When La on Hf's site next to a vacancy of O in HfZrO4 (Pc) (polar orthorhombic phase, Hf and Zr in alternate (001) planes, charge +2, spin 1/2, on the O site with 2 Hf and 1 Zr at a mean 2.11 Å, about C1 symmetry, nucleus: O with 2 Hf at 2.05 to 2.12 Å and 1 Zr at 2.16 Å, 2.68 Å from the atom with the most spin) is calculated with PBEsol on HSE06 geometries (remark: the defect's images may have set the spin's place), the isotropic ¹⁷O HFCC is -4.97 MHz, the anisotropic ¹⁷O hyperfine coupling constant b (A∥ = a + 2b) is -11.5 MHz, the oxygen-17 quadrupole coupling constant (QCC) is 0.71 MHz and the atomic spin population (Voronoi partitioning) is 0.073 electrons.

When the complex formed by the H interstitial and substitutional In on the Hf site (H_i–In_Hf) in monoclinic HfO2 (charge +1, spin 1/2, about C1 symmetry, nucleus: O with 2 Hf at 2.07 to 2.11 Å and 1 O at 2.32 Å, with the most spin) is calculated with DD-PBE0 on HSE06 geometries, the isotropic ¹⁷O HFCC is -46.1 MHz, the anisotropic ¹⁷O hyperfine coupling constant b (A∥ = a + 2b) is -96.2 MHz, the oxygen-17 quadrupole coupling constant (QCC) is -11.4 MHz and the atomic spin population (Voronoi partitioning) is 0.617 electrons.

When the complex formed by substitutional Mg on the Al site and substitutional Ge on the Al site (MgAl–GeAl) in alpha-Al2O3 (R-3c, rhombohedral) (charge +1, spin 1/2, about C1 symmetry, nucleus: O with 4 Al at 1.84 to 2.06 Å, 2.73 Å from the atom with the most spin) is calculated with DD-PBE0 on HSE06 geometries (remark: HSE06, which gave the structure, may spread the hole too far), the isotropic ¹⁷O HFCC is -3.30 MHz, the anisotropic ¹⁷O hyperfine coupling constant b (A∥ = a + 2b) is -7.13 MHz, the oxygen-17 quadrupole coupling constant (QCC) is 2.27 MHz and the atomic spin population (Voronoi partitioning) is 0.037 electrons.

We ran r2SCAN on HSE06 geometries on substitutional K on the Ga site (KGa) in β-Ga2O3 (charge +2, spin 2, on the Ga site with 4 O at a mean 1.84 Å, about C1 symmetry, nucleus: O with 3 Ga at 2.00 to 2.04 Å and 1 K at 2.26 Å, 3.79 Å from the atom with the most spin) (remark: a lower, rearranged state exists; the ground state is unsure; in a test radical the isotropic part was over 25% off the all-electron value) and found that its isotropic ¹⁷O HFCC is -21.4 MHz and its anisotropic ¹⁷O hyperfine coupling constant b (A∥ = a + 2b) is -27.8 MHz.

We ran PBEsol on HSE06 geometries on the complex formed by substitutional P on the Si site and substitutional F on the O site (PSi–FO) in hafnon (HfO4Si) (charge +1, spin 1/2, about Cs symmetry, nucleus: O with 1 P at 1.54 Å and 2 Hf at 2.26 Å, 1.54 Å from the atom with the most spin) (remark: this charge is never the stable one) and found that its isotropic ¹⁷O HFCC is -55.2 MHz, its anisotropic ¹⁷O hyperfine coupling constant b (A∥ = a + 2b) is -14.1 MHz, its oxygen-17 quadrupole coupling constant (QCC) is -4.89 MHz and its atomic spin population (Voronoi partitioning) is 0.083 electrons.

We ran r2SCAN on HSE06 geometries on Hf on Si's site next to S on O's site in alpha-quartz SiO2 (P3221) (charge +3, spin 1/2, about C1 symmetry, nucleus: O with 1 S at 1.58 Å and 1 Si at 1.74 Å, 1.58 Å from the atom with the most spin) (remark: in a test radical the isotropic part was over 25% off the all-electron value) and found that its isotropic ¹⁷O HFCC is -30.2 MHz and its anisotropic ¹⁷O hyperfine coupling constant b (A∥ = a + 2b) is -30.6 MHz.

When the complex formed by the H interstitial and substitutional Ge on the Y site (H_i–Ge_Y) in cubic O3Y2 (Ia-3, cubic) (charge +1, spin 1/2, on the Y site with 6 O at a mean 2.28 Å, about C1 symmetry, nucleus: O with 1 Ge at 1.85 Å and 3 Y at 2.33 to 2.54 Å, 1.85 Å from the atom with the most spin) is calculated with HSE06 (remark: this charge is never the stable one), the isotropic ¹⁷O HFCC is -68.0 MHz, the anisotropic ¹⁷O hyperfine coupling constant b (A∥ = a + 2b) is -20.1 MHz, the oxygen-17 quadrupole coupling constant (QCC) is -5.01 MHz, the ηQ is 0.41, the atomic spin population (Voronoi partitioning) is 0.120 electrons and the integrated s spin density inside the atomic PAW sphere is 0.008 electrons.

When substitutional Pd on the Zn site (PdZn) in OZn (charge -1, spin 1/2, about Cs symmetry, nucleus: O with 3 Zn at 1.90 to 1.95 Å and 1 Pd at 2.11 Å, 2.11 Å from the atom with the most spin, mean of 2 alike) is calculated with DD-PBE0 on HSE06 geometries, the isotropic ¹⁷O HFCC is -8.96 MHz, the anisotropic ¹⁷O hyperfine coupling constant b (A∥ = a + 2b) is -9.30 MHz, the oxygen-17 quadrupole coupling constant (QCC) is 1.19 MHz and the atomic spin population (Voronoi partitioning) is 0.049 electrons.

We ran DD-PBE0 on HSE06 geometries on substitutional Y on the Ge site (YGe) in quartz-type GeO2 (charge +2, spin 3/2, about C1 symmetry, nucleus: O with 1 Ge at 1.83 Å and 1 Y at 2.27 Å, 2.92 Å from the atom with the most spin) (remark: a lower, rearranged state exists; a state with opposed spins is lower; the ground state is unsure) and found that its isotropic ¹⁷O HFCC is -16.6 MHz, its anisotropic ¹⁷O hyperfine coupling constant b (A∥ = a + 2b) is -44.8 MHz, its oxygen-17 quadrupole coupling constant (QCC) is -14.8 MHz and its atomic spin population (Voronoi partitioning) is 0.916 electrons.

When the complex formed by substitutional Na on the Mg site and substitutional N on the O site (NaMg–NO) in MgO (charge +3, spin 1/2, about C1 symmetry, nucleus: O with 1 N at 1.37 Å and 6 Mg at 2.18 to 2.47 Å, 1.37 Å from the atom with the most spin) is calculated with HSE06, the isotropic ¹⁷O HFCC is -16.3 MHz, the anisotropic ¹⁷O hyperfine coupling constant b (A∥ = a + 2b) is -28.1 MHz, the oxygen-17 quadrupole coupling constant (QCC) is -12.6 MHz, the ηQ is 0.34, the atomic spin population (Voronoi partitioning) is 0.147 electrons and the integrated s spin density inside the atomic PAW sphere is 0.003 electrons.

When Mo on Ti's site in rutile TiO2 (P42/mnm) (charge +1, spin 1/2, about Cs symmetry, nucleus: O with 1 Mo at 1.96 Å and 2 Ti at 1.97 to 2.01 Å, 1.96 Å from the atom with the most spin, mean of 2 alike) is calculated with r2SCAN on HSE06 geometries (remark: its structure isn't quite that of the measured centre; in a test radical the isotropic part was over 25% off the all-electron value), the isotropic ¹⁷O HFCC is -2.18 MHz and the anisotropic ¹⁷O hyperfine coupling constant b (A∥ = a + 2b) is -6.61 MHz.

When the complex formed by substitutional N on the O site and substitutional La on the Zr site (NO–LaZr) in O4SiZr (I4_1/amd, tetragonal) (charge +1, spin 1/2, about C1 symmetry, nucleus: O with 1 Si at 1.60 Å and 2 Zr at 2.12 to 2.50 Å, 2.28 Å from the atom with the most spin) is calculated with r2SCAN on HSE06 geometries (remark: a lower, rearranged state exists; in a test radical the isotropic part was over 25% off the all-electron value), the isotropic ¹⁷O HFCC is -31.4 MHz and the anisotropic ¹⁷O hyperfine coupling constant b (A∥ = a + 2b) is -20.9 MHz.

We ran r2SCAN on HSE06 geometries on the complex formed by substitutional F on the O site and substitutional Ca on the Zr site (FO–CaZr) in monoclinic O2Zr (charge 0, spin 1/2, on the O site with 3 Zr at a mean 2.09 Å, about C1 symmetry, nucleus: O with 2 Zr at 2.06 to 2.14 Å, 1 O at 2.13 Å and 1 Ca at 2.36 Å, with the most spin) (remark: this charge is never the stable one; in a test radical the isotropic part was over 25% off the all-electron value) and found that its isotropic ¹⁷O HFCC is -79.6 MHz and its anisotropic ¹⁷O hyperfine coupling constant b (A∥ = a + 2b) is -91.2 MHz.

When the complex formed by substitutional Hf on the La site and substitutional Hf on the La site (HfLa–HfLa) in hexagonal La2O3 (charge -1, spin 1/2, about C1 symmetry, nucleus: O with 4 La at 2.31 to 2.57 Å, part of the defect, 5.09 Å from the atom with the most spin) is calculated with DD-PBE0 on HSE06 geometries (remark: this charge is never the stable one; the cell is far too small for this state), the isotropic ¹⁷O HFCC is -2.53 MHz, the anisotropic ¹⁷O hyperfine coupling constant b (A∥ = a + 2b) is -0.17 MHz, the oxygen-17 quadrupole coupling constant (QCC) is -1.09 MHz and the atomic spin population (Voronoi partitioning) is 0.003 electrons.

We ran HSE06 on substitutional Mn on the Sn site (MnSn) in rutile O2Sn (P4_2/mnm, tetragonal) (charge 0, spin 3/2, about D2h symmetry, nucleus: O with 1 Mn at 1.96 Å and 2 Sn at 2.09 Å, 1.96 Å from the atom with the most spin, mean of 2 alike) and found that its isotropic ¹⁷O HFCC is 2.09 MHz, its anisotropic ¹⁷O hyperfine coupling constant b (A∥ = a + 2b) is 3.06 MHz, its oxygen-17 quadrupole coupling constant (QCC) is 7.41 MHz, its ηQ is 0.41, its atomic spin population (Voronoi partitioning) is -0.016 electrons and its integrated s spin density inside the atomic PAW sphere is -0.001 electrons.

When the complex formed by an O interstitial and substitutional Ga on the In site (O_i–Ga_In) in cubic In2O3 (charge +1, spin 1/2, on the In site with 6 O at a mean 2.19 Å, about C1 symmetry, nucleus: O with 1 O at 1.32 Å and 2 In at 2.23 Å, 1.32 Å from the atom with the most spin) is calculated with PBEsol on HSE06 geometries, the isotropic ¹⁷O HFCC is -15.0 MHz, the anisotropic ¹⁷O hyperfine coupling constant b (A∥ = a + 2b) is -56.9 MHz, the oxygen-17 quadrupole coupling constant (QCC) is -13.6 MHz and the atomic spin population (Voronoi partitioning) is 0.331 electrons.